Formula & Space group & Method & Remark & Result \\
\hline
Cu$_{2}$RbSi & R$\bar{3}$m, No. 166 & r2SCAN meta-GGA & - & electrical resistivity at 300 K 20.9 micro-ohm cm \\
Sr4CaTlGe2 & I4/mcm & r2SCAN meta-GGA & - & computed E$_{g}$ 0.00 eV \\
BeO$_{4}$Sr$_{3}$ & R$\bar{3}$c, No. 167 & r2SCAN meta-GGA & - & maximum eigenvalue of the hole effective-mass tensor 3.69 m₀; separation ΔE between the top valence band and the next lower band at the hole band edge 0.00 eV; minimum CB to CB+1 separation ΔE$_{min}$ around the CBM 1.09 eV; minimum VB1–VB2 splitting over states near the VBM 0.00 eV; abs(E$_{c}$↑ − E$_{c}$↓) 0.00 eV; energy separation between the VBM and the opposite-spin valence band edge 0.00 eV \\
AsLu4Nb3O16 & C2 & r2SCAN meta-GGA & - & D$_{calc}$ 7.70 g cm⁻³; decomposition energy (negative if stable) 4 meV/atom; crystal binding energy relative to isolated atoms 6.75 eV per atom \\
CuGaAl & F-43m & anisotropic Eliashberg theory in PBEsol & - & anisotropic Eliashberg T$_{c}$ 0.0 K \\
RbScO2 & P63/mmc & r2SCAN meta-GGA & without LO-TO splitting & maximum zone-center phonon frequency (no LO-TO splitting) 601 cm-1 \\
CdInMg$_{2}$ & P4/mmm, No. 123 & r2SCAN meta-GGA & - & electrical resistivity at 300 K 5.6 micro-ohm cm \\
F$_{6}$Pb$_{2}$Sn & P$\bar{1}$, No. 2 & r²SCAN+rVV10 & - & computed minimum direct band gap 3.97 eV \\
InSeBr & R3m & r²SCAN+rVV10 & - & formation enthalpy -0.83 eV per atom \\
In2SbTe2 & I4/mmm & r2SCAN meta-GGA & - & mean atomic volume 30.1 Å³ per atom \\
Ba$_{5}$In$_{3}$PbTl$_{2}$ & P$\bar{6}$m2, No. 187 & isotropic Eliashberg theory in PBEsol & - & isotropic Migdal–Eliashberg critical temperature 0.4 K \\
GeS$_{2}$Sn & Pmc2$_{1}$, No. 26 & HSE06 hybrid DFT & - & computed E$_{g}$ 1.44 eV \\